With HSE06 on r2SCAN geometries, we obtain for an H atom (neighbours Zn at 1.75 Å (which has 4 O); nearest O at 2.52 and 2.56 Å) with the most spin in its sphere at interstitial H (charge 0; as H on metal; nearest metals Zn at 1.8 Å, Zn at 2.3 Å, In at 3.2 Å, Ga at 3.2 Å and In at 3.3 Å) in InGaZnO4 in the amorphous phase (remark: a learned potential made the glass; the structure isn't a minimum in HSE06; this form is never the stable one in HSE06) a s-orbital spin population in the atom's PAW sphere of 0.293 electrons.